Calculated properties

ordered Hf0.5Ti0.5NBr0.75Cl0.25 (space group No. 6)
functional: DFT (LDA)
remark: doubtful: it includes the strain energy of another functional's geometry
energy of mixing ΔE_mix (reference states: HfTiN2Cl2 and HfTiN2Br2, both in space group P21/m): -3.123 meV atom⁻¹